DFT results

Task: estimate the r2SCAN result for Ca₅As₄P₄ [#12] (at 300 K).
Answer: lattice thermal conductivity (kL) 3.4 W m-1 K-1, isotopically pure lattice thermal conductivity 3.4 W m-1 K-1, κph with boundary scattering for 100 nm grains 2.4 W m-1 K-1, phonon thermal diffusivity 2.1 mm²/s, volumetric heat capacity at constant volume 1.59 MJ/(m³ K) and anharmonic phonon line width in % of frequency (heat-capacity-weighted average) 2.1

Q: What does r2SCAN give for 4H-SiC [#186] (at 300 K)?
A: The phononic part of the thermal conductivity for heat flow along the crystallographic a axis is 420 W m-1 K-1, the κ_lat (b axis) is 420 W m-1 K-1 and the κ_lat (c axis) is 340 W m-1 K-1.
Experiment gives it a thermal conductivity of 471 W/(m K) (4H, single crystal, in the basal plane, 300 K, semi-insulating) and a thermal conductivity of 345 W/(m K) (4H, single crystal, along c, 300 K, semi-insulating).

Task: estimate the r2SCAN result for monoclinic GaAlO3 [C2/m] (at 600 K).
Answer: phononic part of the thermal conductivity for heat flow along the crystallographic a axis 8.4 W m-1 K-1, κ_lat (b axis) 16 W m-1 K-1 and κ_lat (c axis) 9.8 W m-1 K-1

Q: What does r2SCAN give for Ni₄TiZr₂Sb₄ [#121] (at 300 K)?
A: The lattice thermal conductivity (kL) is 8.1 W m-1 K-1, the isotopically pure lattice thermal conductivity is 8.2 W m-1 K-1, the κph with boundary scattering for 100 nm grains is 4.6 W m-1 K-1, the phonon thermal diffusivity is 4.1 mm²/s, the volumetric heat capacity at constant volume is 1.98 MJ/(m³ K) and the anharmonic phonon line width in % of frequency (heat-capacity-weighted average) is 0.61.